(10-10)-oriented AlN with one Al–NH2 bond per surface Al and one N–H bond per surface N, etch step *NH + HI(g) → I (held as an anion, near the surface but with no covalent bond to it) + *NH-H (HI splitting its H-I bond), 0.93 nm² cell by RPBE//r2SCAN+rVV10 (remark: not checked against measurements; other bonds change too) => reaction energy (from the separated reactants to the product) -1.02 eV
reaction Ru(PF3)2* → Ru(PF3)* + PF3* on Ru/Si-terminated CsCl-type RuSi(110) precovered with 6.2 P per nm², 0.97 nm² cell by RPBE//rev-vdW-DF2 (remark: this method puts whole depositions too far uphill; the surface itself rearranges; the layer rearranges into a higher form than its reference, and a lower one may exist) => reaction energy (each species adsorbed separately) 0.43 eV
reaction Ir(MeCp)(cod)* + O* → Ir(cyclo[C(CH2)CHCHCHCH])(cod)* + OH* on Ir(100), cod: 1,5-cyclooctadiene by r2SCAN+rVV10//rev-vdW-DF2 (remark: this method puts whole depositions too far uphill; an adsorbate's ring lies on the surface, and has nearly left its metal) => reaction energy (each species adsorbed separately) -4.03 eV
dissociation of adsorbed cyclo[CH(SiI2)CHCHCHCH] into cyclo[CH(SiI)CHCHCHCH]* and I* on Co/Si-terminated CoSi2(110) by RPBE//rev-vdW-DF2 (remark: not checked against measurements) => reaction energy (each species adsorbed separately) -0.25 eV
amorphous InGaZnO4, reaction Ga-O + HBr → Ga-Br + H-O of one molecule with one Ga-O bond, mean over 3 typical bonds by PBE0-D3(BJ) on r2SCAN+rVV10 geometries (remark: the same calculation in r2SCAN+rVV10 missed its lab check on reaction energies; a learned potential made the glass; the search is unsure in glasses with a metal; at some sites the attacked bond doesn't fully break; at some sites it includes a lasting rearrangement of the glass) => reaction energy (from the free gas and the empty glass, negative if favourable) 1.31 eV
α-AlF3(01-12) at the pentacoordinated surface site, ligand transfer F* + BCl3 → Cl* + BFCl2, which hands Cl to a top Al atom (originally bonded to 5 F), 1.92 nm² cell by rev-vdW-DF2//r2SCAN+rVV10 (remark: not checked against measurements; the ligand ends on another atom) => reaction energy (from the most strongly bound state found to the separated products) 0.94 eV
α-cristobalite SiO2(101) with a single-silanol density of 4.9 nm⁻², reaction O-GaEt2* + OH → O-GaEt(CH2CH2)* + H2O (hydrogen abstraction by a radical; following O-H* + GaEt3 → O-GaEt2* + C2H6; the grafted Ga is bonded to one O and one OH of the surface), 1.63 nm² cell by HSE06-D3(BJ)//r2SCAN+rVV10 (remark: not checked against measurements) => reaction energy (from the separated reactants to the separated products) -0.94 eV, reaction energy (from the separated reactants to the adsorbed products, before desorption) -1.49 eV, desorption energy of the gaseous product 0.55 eV
bare monoclinic ZrO2(-111), reaction Zr(NMe2)4 → Zr(NMe2)3* + NMe2* (dissociative adsorption), 1.33 nm² cell by rev-vdW-DF2//r2SCAN+rVV10 (remark: not checked against measurements; other bonds change too) => reaction energy (from the separated reactants to the product) -2.51 eV
vitreous GeSe2, reaction Ge-Se + H2S → Ge-SH + H-Se of one molecule with one Ge-Se bond, at one 2.38 Å bond picked for a low product, with the attacked Ge bonded to 4 Se, and the leaving Se to 2 Ge at an angle of 81° to the bond by r2SCAN+rVV10 (remark: this method missed its lab check on reaction energies; a learned potential made the glass) => reaction energy (from the free gas and the empty glass, negative if favourable) -0.19 eV
*HCOOH → *COOH + *H on CH2CHCH2*-precovered Ru(0001), 2.9 CH2CHCH2* nm⁻², 1.02 nm² cell by rev-vdW-DF2 (remark: not checked against measurements) => reaction energy (each species adsorbed separately) -0.81 eV
β-Si3N4(0001) surface with 6.0 NH2 and 6.0 NH groups per nm², etch step (*N)2SiF2 + HF(g) + HF(g) → (*N)SiF3 + *NH + HF(g) (HF breaking the Si-N back bond, with a second HF as the proton's relay; once the site has reacted with 1 HF; the site also has a dative bond to *NH2), 1.50 nm² cell by ωB97M-V//r2SCAN+rVV10 (remark: not checked against measurements) => reaction energy (from the separated reactants to the separated products) -0.71 eV, reaction energy (from the separated reactants to the adsorbed products, before desorption) -1.23 eV
the reaction Al(CH3)Cl* → Al(CH3)* + Cl* on Al/Ru-terminated RuAl(110) by optB88-vdW//rev-vdW-DF2 (remark: this method puts whole depositions too far uphill) => reaction energy (each species adsorbed separately) -0.05 eV
clean (2×2)-reconstructed GaAs(111)B surface, reaction SiH4(g) → SiH3* + H* (dissociative adsorption) at two atoms of one trimer (bare As and bare As), 1.66 nm² cell by RPBE//r2SCAN+rVV10 (remark: not checked against measurements; other bonds change too) => reaction energy (from the separated reactants to the product) 1.61 eV
reaction Zr(cyclo[CCHCHCHCH])(CH3)2(Cp)* → Zr(CH3)2(Cp)* + cyclo[CCHCHCHCH]* on Al-terminated D023-ZrAl3(110) by r2SCAN+rVV10//rev-vdW-DF2 (remark: this method puts whole depositions too far uphill) => reaction energy (each species adsorbed separately) -0.12 eV
dissociation of Hf(CH3)2* into Hf(CH2)(CH3)* and H* on the Si-terminated HfSi(210) surface (lattice parameters b < c < a) by optB88-vdW//rev-vdW-DF2 (remark: this method puts whole depositions too far uphill) => reaction energy (each species adsorbed separately) 0.47 eV
otherwise clean Ge(001)-2×1, strained by −3.0% in its plane, reaction SiH2Cl* → SiH2* + Cl* (decomposition of an adsorbed fragment; the group's Cl moves to a surface Ge atom that is three or more bonds from its site, and its Si atom bonds to a surface Ge atom that is two bonds from its site) at the two atoms of one dimer (Ge-SiH2Cl and Ge-Cl), 2.41 nm² cell by RPBE//r2SCAN+rVV10 (remark: not checked against measurements; a state with two lone dangling bonds may have a lower, spin-polarized form; other bonds change too; the reference surface relaxed to a lower form) => reaction energy 0.82 eV
reaction BH3* + I* → BH2* + HI* on Mo(321) precovered with 6.3 I per nm², 1.11 nm² cell by rev-vdW-DF2 (remark: not checked against measurements; an adsorbed state may be short-lived) => reaction energy (each species adsorbed separately) 1.29 eV
SiH2I2* → SiHI2* + H* on Cl-precovered Ni/Si-terminated NiSi(111) (6.9 Cl/nm²), 1.16 nm² cell by optB88-vdW//rev-vdW-DF2 (remark: not checked against measurements; it may split as it lands; the layer rearranges into a higher form than its reference, and a lower one may exist) => reaction energy (each species adsorbed separately) 0.45 eV
the reaction Rh(EtCp)* → Rh(cyclo[C(CHCH3)CHCHCHCH])* + H* on Rh(100) by rev-vdW-DF2 (remark: this method puts whole depositions too far uphill; an adsorbate's ring lies on the surface, and has nearly left its metal) => reaction energy (each species adsorbed separately) -0.61 eV
scission of surface-bound Hf(NH3)I3 into surface-bound HfI3 and NH3 on the Hf/N termination of HfN(100) by rev-vdW-DF2 (remark: this method puts whole depositions too far uphill) => reaction energy (each species adsorbed separately) 0.03 eV
Br transfer from adsorbed SiBrI to the Mo/Si-terminated tetragonal MoSi2(110) surface to give SiI* and Br* by optB88-vdW//rev-vdW-DF2 (remark: not checked against measurements) => reaction energy (each species adsorbed separately) -0.16 eV
reaction Cu(P(CH3)3)(acac)* → Cu(acac)* + P(CH3)3* on Al/Cu-terminated η2-CuAl(001) (axes b < c < a), acac: acetylacetonate by rev-vdW-DF2 (remark: this method puts whole depositions too far uphill) => reaction energy (each species adsorbed separately) -0.35 eV
dissociation of adsorbed SiH2Cl2 into adsorbed SiH2Cl and Cl on CO-precovered Co/Si-terminated CoSi(100) (3.4 CO/nm²), 1.17 nm² cell by optB88-vdW//rev-vdW-DF2 (remark: not checked against measurements) => reaction energy (each species adsorbed separately) -0.12 eV
(110)-oriented silicon in which every top surface atom carries one H atom, etch step (*Si)(*SiH)2Si• + IF5(g) → (*Si)(*SiH)2SiF + IF4(g) (the dangling bond taking F from IF5), 1.25 nm² cell by HSE06-D3(BJ)//r2SCAN+rVV10 (remark: not checked against measurements; a state is metallic, and so sensitive to the k-mesh; its electronic state is in doubt) => reaction energy (from the separated reactants to the adsorbed products, before desorption) -2.05 eV, desorption energy of the gaseous product 0.33 eV
unmodified (001) face of monoclinic-phase WO3, etch step *OH + *OH → *O + H2O(g) (H2O forming from OH and a neighbouring OH; once the site has reacted with 2 HCl), 1.08 nm² cell by ωB97M-V//r2SCAN+rVV10 (remark: not checked against measurements; the initial surface may have a lower form) => reaction energy (to the separated products) 1.19 eV
reaction SiH* → H* + Si* on Si-terminated Mo3Si(110) precovered with 14.8 Si per nm², 1.35 nm² cell by r2SCAN+rVV10//rev-vdW-DF2 (remark: not checked against measurements; an adsorbed state may be short-lived; the surface itself rearranges; the layer has a lower arrangement that the search missed) => reaction energy (each species adsorbed separately) 0.13 eV
ZnF2(110) with one added ZnF2 unit, ligand transfer F* + SiHCl(CH3)2 → Cl* + SiHF(CH3)2, which hands Cl to the added Zn atom (originally bonded to 5 F), 1.65 nm² cell by rev-vdW-DF2//r2SCAN+rVV10 (remark: not checked against measurements; the product has a lower form) => reaction energy (from the separated reactants to the separated products) -0.58 eV, desorption energy of the gaseous product 0.83 eV
reaction Ti(CH3)(NH2)Cp2* → Ti(CH3)Cp2* + NH2* on N/Ti-terminated TiN(100) by rev-vdW-DF2 (remark: this method puts whole depositions too far uphill) => reaction energy (each species adsorbed separately) 0.02 eV
formation of ring-opened SiOC(CF3)(CHC(CF3)(O))* from cyclo[C(CF3)CHC(CF3)OSiO]* on Cu(111) by optB88-vdW//rev-vdW-DF2 (remark: not checked against measurements) => reaction energy (each species adsorbed separately) 0.93 eV
reaction Al(CH3CH(CH2)CH3)* + H* → Al* + CH3CH(CH3)CH3* on Al/Cu-terminated θ-CuAl2(101) by r2SCAN+rVV10//rev-vdW-DF2 (remark: this method puts whole depositions too far uphill) => reaction energy (each species adsorbed separately) 0.00 eV
dissociation of surface-bound SiHOC(CH3)(CHC(CH3)(O)) into surface-bound acetylacetonate (acac) and SiH on Sc/Si-terminated ScSi(010) (axes c < a < b), acac: acetylacetonate by optB88-vdW//rev-vdW-DF2 (remark: not checked against measurements) => reaction energy (each species adsorbed separately) -0.63 eV
splitting of chemisorbed MoOBr4 into adsorbed MoBr4 and an oxygen adatom on Si-terminated Mo5Si3(110) by rev-vdW-DF2 (remark: this method puts whole depositions too far uphill) => reaction energy (each species adsorbed separately) -0.28 eV